First-principles data

[PBEsol on rescaled r2SCAN geometries] RuAl (Pm-3m), I trapped at a vacancy of Ru, I next to 7 Ru and 7 Al, one Al atom moved from its own site to a site of Ru (remark: not checked against measurements; the lowest interstitial has a host atom off its site, which may take a high barrier to reach; the small cell strains the interstitial, raising its energy): binding energy of interstitial I to the vacancy (positive if they attract, without zero-point energy) = 6.20 eV, binding energy of interstitial I to the vacancy (positive if they attract, with zero-point energy from r2SCAN) = 6.20 eV
[r2SCAN+rVV10 on rescaled r2SCAN geometries] TiSi (Pnma, orthorhombic), iodine trapped by the silicon vacancy, I coordinated by 7 Ti and 3 Si (remark: not checked against measurements; the lowest interstitial has a host atom off its site, which may take a high barrier to reach; in the undisturbed crystal it would dissolve less, bind to vacancies much more strongly and perhaps move faster; the small cell strains the interstitial, raising its energy): binding energy of interstitial I to the vacancy (positive if they attract, without zero-point energy) = 6.79 eV, binding energy of interstitial I to the vacancy (positive if they attract, with zero-point energy from r2SCAN) = 6.79 eV
[RPBE on rescaled r2SCAN geometries] NiAl (Pm-3m, cubic), iodine trapped by the aluminum vacancy, I coordinated by 8 Ni and 6 Al (remark: not checked against measurements; the lowest interstitial has a host atom off its site, which may take a high barrier to reach; the small cell strains the interstitial, raising its energy; the lone vacancy reconstructs, with one Ni atom moved from its own site to a site of Al): binding energy of interstitial I to the vacancy (positive if they attract, without zero-point energy) = 6.26 eV, binding energy of interstitial I to the vacancy (positive if they attract, with zero-point energy from r2SCAN) = 6.25 eV